Simulation summary

Ta11Nb (space group Cmmm, #65), (010) surface, 20.9 Å thick film / r2SCAN+SOC / electronic DOS in a window of about ±0.2 eV centered on the Fermi energy: 1.268 states/eV per atom
In5AlN3As3 (space group Cm), Si substituting for As (site 2 of 3), 1 in 9 / PBEsol / substitutional energy: 1.23 eV
Ba2RuSnO6 (space group Fm-3m, #225) / PBEsol / electronic DOS in a window of about ±0.4 eV centered on the Fermi energy: 0.384 states/eV per atom / spin polarisation near the Fermi level: -70.93 % / maximum local spin moment: 1.204 μ_B
KBaSb (space group P63/mmc, #194), (11-20) surface, 8.9 Å thick film / WC (remark: doubtful: the gap is so narrow that the bands may be crossed or inverted) / calculated minimum vertical band gap: 0.089 eV
Zr3Au3Cu2 (space group P-62m, #189), substitutional niobium on the zirconium site, 1 of 9 replaced / HSE06 / electronic DOS in a window of about ±0.4 eV centered on the Fermi energy: 0.639 states/eV per atom
HfZrTi3N5 (space group I4mm, #107) / PBEsol / E_f: -1.87 eV per atom
PtAgBi2O6 (space group R3, #146) / OFR2 (remark: doubtful: the average over energy may be far from the value at the Fermi level itself, and can even change the other way) / electronic DOS in a window of about ±0.4 eV centered on the Fermi energy: 0.304 states/eV per atom
CuAlSTe (space group I212121, #24), substitutional tin on the aluminum site, 1 of 8 replaced / r2SCAN+D3(BJ) / substitutional energy: 2.16 eV